Computed values

r2SCAN+rVV10 run on free-standing θ-Al2O3(001) slab (C2/m) with 4 cation layers, indexed on a 11.8 × 2.9 × 5.6 Å cell, bare (remark: not checked against measurements; it may have no barrier to the lower form; only metastable; the k-mesh can miss a band edge) finished: electron affinity (EA) based on the bulk conduction band edge, averaged over the top and bottom surfaces = 2.12 eV
ωB97M-V//PBE0-D3(BJ) run on gas-phase reaction Pb(OH)2 → Pb(OH) + OH (remark: not checked against measurements) finished: BDE at 298 K = 326.5 kJ mol⁻¹, ΔGr at 298 K and 1 bar = 284 kJ mol⁻¹, ΔGr at 500 K and 1 bar = 255 kJ mol⁻¹, ΔGr at 700 K and 1 bar = 226 kJ mol⁻¹
PBEsol ΔSCF on r2SCAN+rVV10 geometries run on hydroxylated monoclinic HfO2(-111), with 2.3 terminal OH and 2.3 bridging OH per nm², Cl atom (bonded to Cl; accepting an H bond from O) of intact adsorbed Cl2, coverage 0.76 per nm² (remark: not checked against measurements; less sure, as electrons probably drifted into a level that the hole pulls down) finished: Cl 2p3/2 XPS chemical shift referenced to the Cl-bonded Cl atom of gas-phase Cl2 = -3.37 eV
r²SCAN run on amorphous indium gallium oxide with an atomic In:Ga ratio of 2:1, In atom (bonded to 5 O; 2.11 Å from the defect) at an O vacancy (charge +2; the missing O was bonded to 3 In and 1 Ga; nearest metals In at 2.1 Å, Ga at 2.1 Å, In at 2.4 Å, In at 2.7 Å and Ga at 3.1 Å) (remark: such values missed their lab check, which had only other elements; a learned potential made the glass) finished: ¹¹⁵In C_Q = 342 MHz, η (EFG) = 0.41